detailed balance with unit sticking on optB88-vdW//rev-vdW-DF2 run on Al(Me-amd)(C2H5)2 adsorbed on Al/Ni-terminated NiAl(110), Me-amd: N,N'-dimethylacetamidinate (remark: the same calculation in rev-vdW-DF2 missed its lab check on binding energies) finished: log10 k_des (s⁻¹) at 200 °C = 5.8, log10 k_des (s⁻¹) at 300 °C = 8.5, log10 k_des (s⁻¹) at 400 °C = 10.4
HSE06-D3(BJ)//r²SCAN+rVV10 run on a-MoO₃ with 4.1 OH/nm² (Mo native oxide model), reaction Mo(NtBu)2(NMe2)2 → Mo(NtBu)2(NMe2)* + NMe2* (Mo(NtBu)2(NMe2)2 = bis(tert-butylimido)bis(dimethylamido)molybdenum), 1.46 nm² of surface per supercell (remark: r2SCAN+rVV10 missed its lab check on barriers; from a constrained structure, not a true saddle; one patch of a glass that a learned potential made) finished: apparent activation energy relative to the separated reactants = -0.67 eV
r²SCAN+rVV10 run on 5-layer stack of WS2 in AbA CaC AbA BaB AcA stacking, stacking sequence read from the bottom up, capital letters denote anions (remark: not checked against measurements) finished: E_C − E_vac,top at 0.53 of the Γ→K path = -4.141 eV, fraction of the CBM probability density in layer 1 from the bottom = 9 %, fraction of the CBM probability density in layer 2 from the bottom = 32 %, fraction of the CBM probability density in layer 3 from the bottom = 32 %, fraction of the CBM probability density in layer 4 from the bottom = 22 %, fraction of the CBM probability density in layer 5 from the bottom = 5 %
ωB97M(2)//PBE0-D3(BJ) run on gas-phase reaction Si(SiCl3)(OMe)3 → Si(OMe)3 + SiCl3 finished: bond dissociation enthalpy at 298 K = 348.0 kJ/mol
ωB97M-V//r²SCAN+rVV10 run on a-Si₂N₂O with mixed termination (1.7 NH₂ + 3.4 OH + 3.4 NH per nm²), reaction N-H* + PH3 → N-PH2* + H2, 1.18 nm² of surface per supercell (remark: r2SCAN+rVV10 missed its lab check on barriers; its edge-sharing tetrahedra may be unusually reactive; one patch of a glass that a learned potential made; the slab has a lower form) finished: energy barrier with respect to the adsorbed state = 2.54 eV, apparent activation energy relative to the separated reactants = 2.17 eV
r²SCAN+rVV10 run on TiO₂ (anatase, 16 f.u.) with Mg on 1 of the Ti sites and F on 2 of the O sites, most favorable arrangement found, C2 symmetry, no external stress (remark: not checked against measurements) finished: ECN of Ti = 5.9, maximum displacement of titanium atoms from their ideal sites = 0.15 Å, maximum displacement of oxygen atoms from their ideal sites = 0.09 Å, maximum displacement of fluorine atoms from their ideal sites = 0.06 Å
scalar-relativistic r²SCAN run on an isolated pair of neutral Cr and Cs atoms, lowest electronic state found, head-on collision, by centre-of-mass energy (remark: not checked against measurements) finished: turning-point distance for a collision energy of 1000 eV = 0.618 Å, turning-point distance for a collision energy of 3000 eV = 0.4412 Å
r2SCAN meta-GGA run on Si-I, vacancy-hydrogen pair (V_Si–Hᵢ), charge 0, Cs symmetry, local vibrational mode: the highest of 3, mainly a stretch of Si-H finished: harmonic vibrational wavenumber = 2160 1/cm, harmonic frequency calculated in the 64-atom host supercell with one k-point = 2124 1/cm, wavenumber ν̃ in the harmonic approximation for ²H on the defect's H site = 1552 1/cm, harmonic LVM frequency ω with one ³⁰Si instead of ²⁸Si at a distance of 1.49 Å from the defect H atom = 2158 1/cm
r2SCAN meta-GGA run on underdense amorphous InGaZnO₄ of density 5.24 g/cm³, O atom (bonded to 2 Ga and 1 Zn; 3.95 Å from the defect) at interstitial H (charge +1; as a hydroxyl; nearest metals In at 2.6 Å, Zn at 2.6 Å, Ga at 2.7 Å, In at 2.8 Å and Zn at 2.8 Å) (remark: such values missed their lab check; a learned potential made the glass) finished: ¹⁷O C_Q = 5.43 MHz, electric field gradient asymmetry parameter = 0.40
ωB97M-V//r²SCAN+rVV10 run on adsorbate-free amorphous Al₂O₃, reaction Al* + BCl3(g) → [1 B in Al's place]* + AlCl3(g) at a top Al atom (originally bonded to 3 O), periodic surface cell, 1.11 nm² in area (remark: not checked against measurements; one patch of a glass that a learned potential made) finished: energy of reaction for the conversion = -1.46 eV
r2SCAN meta-GGA run on coincidence interface of Si-terminated NiSi2(111) with Ti-terminated TiN(111), near-coincidence 7:12 cell, rotated through 10.9°, TiN layer under -2.8% and -2.8% in-plane strain (remark: an idealized interface) finished: d_min(Ni-N) across the interface = 3.99 Å, d_min(Ni-Ti) across the interface = 2.99 Å, d_min(Si-N) across the interface = 3.36 Å, d_min(Si-Ti) across the interface = 2.43 Å
transition-state theory on optB88-vdW//r²SCAN+rVV10 run on a-Si₃N₄ slab terminated by NH₂ (4.3 nm⁻²) and NH (4.3 nm⁻²), reaction N-H* + MoO2Cl2 → N-MoO2Cl* + HCl at a full inhibitor layer of phenol (bound by phenol → C6H5O* + H*; 1.7 per nm²), less one molecule per cell,, 10 Pa gas pressure, 1.16 nm² cell (remark: not checked against measurements; its edge-sharing tetrahedra may be unusually reactive; one patch of a glass that a learned potential made; the slab has a lower form; with estimated vibrations) finished: Arrhenius activation energy of the surface reaction starting from the adsorbed state at 400 °C = 0.93 eV, log k (base 10, k in s⁻¹) for the surface reaction from the adsorbed state at 400 °C = 6.3, log10 γ (γ = reaction probability per collision) at 400 °C = -1.7
harmonic transition-state theory on rev-vdW-DF2 run on AlClI₃(ads) → AlClI₂(ads) + I(ads) on Al-terminated Al₃Ta(110) (remark: this method missed its lab check on barriers; a bond is so stretched that an adsorbate may be little more than its pieces) finished: log10 of the forward rate constant in s⁻¹ at 200 °C = 11.9, log10 of the forward rate constant in s⁻¹ at 300 °C = 11.9, log10 of the forward rate constant in s⁻¹ at 400 °C = 12.0
LAK on r²SCAN geometries run on amorphous indium zinc oxide with an atomic In:Zn ratio of 2:1, In atom (with a share of the trapped electrons; neighbours O at 2.13, 2.17, 2.29 and 2.42 Å; nearest metal Zn at 2.65 Å; 2.53 Å from the defect) at interstitial H (charge -1; as a hydroxyl; nearest metals In at 2.5 Å, Zn at 2.6 Å, In at 2.7 Å, In at 2.9 Å and In at 2.9 Å) (remark: such values missed their lab check, which had only other elements; a learned potential made the glass; it may ionize in a larger cell; metals trap two of the electrons, and in HSE06 such forms are almost never as stable as charge +1; includes a lasting rearrangement of the glass) finished: nuclear quadrupole interaction constant C_Q(¹¹⁵In) = 310 MHz, electric field gradient asymmetry parameter = 0.88
ωB97M-V/C-PCM//B3LYP-D4 run on aqueous cleavage of the B-O bond of B(OH)2-OPO(OH)2 (a cluster model of borophosphosilicate glass) by HF2⁻, with 3 extra explicit water molecules and 1 M etchant, via an associative route (remark: this method missed its lab check) finished: reactant-complex free energy at 25 °C, referenced to the free reactants = -30.3 kJ/mol, activation free energy ΔG‡ from the isolated reactants to TS1 at 25 °C (H transfer with formation of the B-F bond) = 5.4 kJ/mol, G(adduct intermediate) − G(separated reactants) at 25 °C = -22.7 kJ/mol, ΔG(isolated reactants → transition state 2) for cleavage of the B–O bond at 25 °C = -16.4 kJ/mol, ΔG of the product complex vs. separated reactants (25 °C) = -37.8 kJ/mol
optB86b-vdW on r²SCAN geometries run on TiN in Fm-3m, Mn on Ti's site (remark: not checked against measurements) finished: heat of solution of manganese (references: bulk Mn and bulk Ti) = 3.48 eV
optB88-vdW//r²SCAN+rVV10 run on Cu2O(100) with 5.6 bridging OH per nm² (a model of copper's native oxide), reaction O-H* + Ru(EtCp)(dmpd) → O-Ru(EtCp)* + Hdmpd (Ru(EtCp)(dmpd) = (2,4-dimethylpentadienyl)(ethylcyclopentadienyl)ruthenium), 1.43 nm² cell (remark: not checked against measurements) finished: ΔE_rxn (separated reactants → adsorbed products) = -0.52 eV, overall reaction energy, separated reactants to separated products = 0.36 eV, E_des of the gaseous product = 0.88 eV
HSE06 hybrid DFT run on GaS (monolayer, freestanding) with O₂ in place of one sulfur atom (remark: such values missed their lab check) finished: acceptor ionization energy (0/-) = 3.42 eV, charge-state transition level (0/-) under the CBM = -0.18 eV, defect level ε(0/-1) with respect to the vacuum level = -3.36 eV
DFT (PBEsol) run on Rh in Fm-3m, Hf on Rh's site (remark: this method missed its lab check) finished: principal value of the isotropic elastic dipole tensor, P (positive = expansive) = 10.2 eV
r²SCAN+rVV10 run on clean anatase TiO₂(101) surface, etch step *TiBr2 + HBr(g) → *TiBr2-Br + H (on 1 O) (HBr splitting its H-Br bond; once the site has reacted with 2 HBr), simulation box with 1.16 nm² in-plane area (remark: the reference surface relaxed to a lower form; the saddle covers only a later part of the step; the site starts with other ligands than the equation's; so low a frequency is only rough) finished: TS imaginary frequency (lower bound) = 127 1/cm
r²SCAN+rVV10 run on amorphous SiO2, one Ne atom, at one cell's lowest site, centred 3.07 Å from the nearest atom of the undisturbed glass, closest contact Ne to O 3.09 Å (remark: not checked against measurements; a learned potential made the glass) finished: incorporation energy E_inc (free-gas reference, negative means bound) = -0.16 eV, ΔZPE of dissolution = 0.01 eV
optB88-vdW//rev-vdW-DF2 run on the reaction RuCp2* + O* → Ru(cyclo[CCHCHCHCH])(Cp)* + OH* on Ru(10-11) (remark: this method puts whole depositions too far uphill) finished: ΔE of reaction with adsorbates at infinite separation = -2.37 eV
PBEsol + Boltzmann transport with a constant mean free path run on V2GaC in P63/mmc, r2SCAN structure (remark: the same calculation in r2SCAN missed its lab check) finished: normal Hall coefficient at 295 K (low field along a, negative for n-type conduction) = -2.15 ×10⁻¹⁰ m³/C, ordinary Hall resistivity per unit field ρ_H/B at 295 K for weak B along c (negative for electron-like conduction) = 0.508 ×10⁻¹⁰ m³/C, direction-averaged ordinary low-field Hall coefficient R_H at 295 K (negative for electrons) = -1.26 ×10⁻¹⁰ m³/C
RPBE//rev-vdW-DF2 run on *AlHBr → *AlH + *Br on the Al/Sc-terminated Al₃Sc(111) facet finished: E_TS − E_IS, with the adsorbed reactant as initial state = 0.35 eV
scalar-relativistic r²SCAN run on As–W pair (neutral atoms, isolated), lowest-energy electronic solution found finished: energy gap between the two lowest electronic configurations found at 0.35 Å = 0.77 eV, energy gap between the two lowest electronic configurations found at 0.4 Å = 0.13 eV, energy gap between the two lowest electronic configurations found at 0.45 Å = 0.29 eV, energy gap between the two lowest electronic configurations found at 0.5 Å = 0.71 eV, energy gap between the two lowest electronic configurations found at 1.1 Å = 0.29 eV, energy gap between the two lowest electronic configurations found at 1.2 Å = 0.47 eV
HSE06 + Boltzmann transport with a constant mean free path run on In₄PdCa in Cmcm, orthorhombic, relaxed using the r2SCAN functional, a the shortest axis and b the longest (remark: not checked against measurements) finished: transverse orbital magnetoresistance ratio averaged over three axes for field times mean free path of 100 T nm = 3.3 %, transverse orbital magnetoresistance ratio averaged over three axes for field times mean free path of 1000 T nm = 69 %, longitudinal orbital magnetoresistance Δρ/ρ at Bℓ = 100 T nm, averaged over three axes = 1.3 %, longitudinal orbital magnetoresistance Δρ/ρ at Bℓ = 1000 T nm, averaged over three axes = 19 %
r²SCAN ΔSCF on r²SCAN+rVV10 geometries run on bare MgO(100) surface, surface O atom (bonded to 5 Mg; 2.1 Å below the adsorbate-free surface's top heavy atom) beside reacted F2 (split into 2 × F (on Mg)), adsorbed at an areal density of 0.71/nm² (remark: its lab check passed, but had no case like this; other products may be lower) finished: O 1s XPS peak position on a binding-energy scale zeroed at the adsorbate-free surface's vacuum level and calibrated with one measured line = 533.51 eV, O 1s CLS relative to the substrate component = -0.36 eV, initial-state O 1s chemical shift referenced to the substrate signal = -0.30 eV, final-state (screening) contribution to the O 1s binding energy shift from the substrate line = -0.06 eV
rev-vdW-DF2//r²SCAN+rVV10 run on restructured bare (001) surface of monoclinic HfO₂ following uptake of 8.5 HBr per nm², periodic surface cell, 1.05 nm² in area (remark: a rebuilt layer, which a real surface needn't reach) finished: vacuum level shift relative to the unmodified surface, referenced to the electrostatic potential deep in the slab = 0.59 eV
ωB97M(2)//PBE0-D3(BJ) run on gas-phase reaction [LaI3]2 → 2 LaI3 (remark: not checked against measurements) finished: enthalpy change of dissociation at 298 K = 209.2 kJ/mol
transition-state theory on r²SCAN+rVV10 run on Si₄₄N₆₂H₂₆ model of a-SiN:H with 20% hydrogen content, one CO molecule, at the bottleneck of one cell, in a ring of 9 Si and 9 N atoms, centered 1.87 Å from the nearest atom of the unperturbed glass, shortest contact C–H 1.84 Å (remark: not checked against measurements; the glass is a bond-switching model; for the intact gas, which may also react with the glass; uncertain by an order of magnitude or more; a real film may be far more permeable) finished: decadic logarithm of the gas permeability coefficient in mol·m⁻¹·s⁻¹·Pa⁻¹ for that cell at infinite dilution and 25 °C = -33.0, decadic logarithm of the gas permeability coefficient in mol·m⁻¹·s⁻¹·Pa⁻¹ for that cell at infinite dilution and 200 °C = -26.7, decadic logarithm of the gas permeability coefficient in mol·m⁻¹·s⁻¹·Pa⁻¹ for that cell at infinite dilution and 400 °C = -23.4
r²SCAN+rVV10 run on free-standing (100) slab of monoclinic (P21/c) ZrO₂ with 6 cation layers, 1 × (O → 2 F) per face per cell, cell area 28 Å² (remark: not checked against measurements) finished: surface excess stress parallel to the cell edge of length 5.23 Å (positive values indicate tension) = 0.64 N/m, surface stress ⊥ 5.23 Å cell edge (+ tensile, − compressive) = 0.55 N/m, absolute in-plane shear surface stress parallel to the 5.23 Å cell edge = 0.22 N/m
PBEsol ΔSCF on r²SCAN+rVV10 geometries run on bare RuAl(110) surface, surface Ru atom (bonded to H, 6 Al and 4 Ru; level with the adsorbate-free surface's top heavy atom; one of 2 alike) beside reacted H2S (split into S (on Al and Ru) and 2 × H (on Ru)), adsorbed at an areal density of 1.00/nm² (remark: its lab check passed, but had no case like this; other products may be lower) finished: Ru 3d5/2 CLS relative to the substrate component = -0.03 eV